DFT results

formula & case & theory & remark & quadrupole coupling constant C$_{Q}$ of ³⁹K [MHz] \\
\hline
monoclinic Ga$_{2}$O$_{3}$ & Ga-site K, charge +1, spin 3/2, on the Ga site with 4 O at a mean 1.84 Å, about C1 symmetry, nucleus: K with 6 O at 2.22 to 3.22 Å, part of the defect, 2.22 Å from the atom with the most spin & PBEsol on HSE06 geometries & a lower, rearranged state exists; the sign means little, as η is near 1 & -3.89 \\